First-principles data

Formula; Symmetry; Case; Theory; Spectral weight on magnetic ions normalised to the total at the poorer edge of the DMFT energy gap, assigned 0 if there is no gap or a broad band sets it [%]
B₂CoFe; Pmc2₁; double counting: fixed, kelvin: 600; r2SCAN+DMFT at 600 K with a fixed double counting; 0.00